Calculated properties

With harmonic transition-state theory on rev-vdW-DF2, we obtain for the reaction HCOOH* → HCOO* + H* on Mo(110) precovered with 5.3 Cl per nm² (1.12 nm² cell) (remark: this method missed its lab check on clean surfaces' barriers; the barrier may be too high, as the path starts above the reactants' lowest state; the layer rearranges into a higher form than its reference, and a lower one may exist; any barrier to entering the layer is left out) a log10(sr) at 300 °C, with sr the reactive sticking coefficient without blocking by the layer of 0.0.
Calculations on the reaction chd* → cyclo[CH2CHCHCHCHCH]* + H* on Ru(0001) precovered with 1.9 (EtCp) per nm² (1.59 nm² cell, chd: 1,3-cyclohexadiene) with harmonic transition-state theory on rev-vdW-DF2 (remark: this method missed its lab check on clean surfaces' barriers; any barrier to entering the layer is left out; may be too fast, as any rise to the separated fragments isn't counted) yield a log10(sr) at 300 °C, with sr the reactive sticking coefficient without blocking by the layer of 0.0.
Calculations on the reaction Rh(acac)3* → Rh(CH3C(O)CHC(CH2)O)(acac)2* + H* on Rh(111) precovered with 5.7 CO per nm² (1.57 nm² cell, acac: acetylacetonate) with harmonic transition-state theory on RPBE//rev-vdW-DF2 (remark: any barrier to entering the layer is left out; may be too fast, as any rise to the separated fragments isn't counted) yield a log10(sr) at 300 °C, with sr the reactive sticking coefficient without blocking by the layer of -37.9.